With r²SCAN+rVV10, we obtain for PdAuTe4 in No. 10 an average QTAIM atomic volume of Pd of 18.4 Å^3, an average QTAIM atomic volume of Au of 23.2 Å^3 and an average QTAIM atomic volume of Te of 28.3 Å^3. Calculations on CaAu8Al2 in No. 12 with r2SCAN yield an abs(C_Q) for Al of 3.76 MHz and a max. NQR freq. (Al) of 1.00 MHz. With r2SCAN, we obtain for MgPd3Zn2 in No. 123 an electric field gradient V_zz at Mg of -0.63 ×10²¹ V/m², a η_Q(Mg) of 0.00, an abs(C_Q) for Mg of 3.05 MHz, a max. NQR freq. (Mg) of 0.914 MHz, an electric field gradient V_zz at Zn of -1.69 ×10²¹ V/m² and a η_Q(Zn) of 0.00. With r2SCAN, we obtain for Ta4FeCu in No. 124 a maximum sphere-projected spin moment of 1.56 μB. With r2SCAN, we obtain for Ac2VN3 in C2/c a cell volume per atom of 17 Å³/atom. Calculations on Na3PaGe2S6 in No. 12 with r2SCAN yield an electron band mass of 47.00 mₑ. Calculations on C10H12Cu2N10O2 in No. 14 with r²SCAN+rVV10 yield a B/G ratio of 2.23, a speed of longitudinal sound waves of 3.73 km s⁻¹, a transverse speed of sound of 1.97 km s⁻¹, an average elastic wave velocity v_m of 2.21 km s⁻¹, a Debye temp. of 307 K and a lower limit of lattice thermal conductivity of 0.93 W/m·K. With r2SCAN, we obtain for LaMnNi4 in No. 65 a magnetization of 0.64 T and a spin polarisation at the Fermi level of -46 %. With r²SCAN+rVV10, we obtain for C16H28N10O10Zn in No. 2 an n-type DOS effective mass of 12 mₑ, a conduction band effective density of states N_c at 300 K of 1.1e+21 cm⁻³, a gap to the next-higher conduction band of 0.05 eV, a m_h of 5.9 mₑ, a m_h* (DOS) of 9.8 mₑ and a N_V (300 K) of 7.7e+20 cm⁻³. Calculations on LaPt2Ga2 in I4/mmm with r2SCAN yield an unscreened plasma frequency of 5.52 eV, an RMS Fermi velocity of 6.12 ×10⁵ m/s, a product of resistivity and mean free path of 10.4 ×10⁻¹⁶ Ω m², an ω_p,min of 3.56 eV, a highest plasma frequency ω_p in any direction of 6.28 eV and a ρ_0λ along the best axis of 8.18 ×10⁻¹⁶ Ω m². With r2SCAN, we obtain for Zr6GeTe2 in No. 189 a DOS(E_F) of 0.70 per eV per atom. With HSE06, we obtain for Pb6CdTeO10 in No. 20 a calculated E_g of 3.1 eV.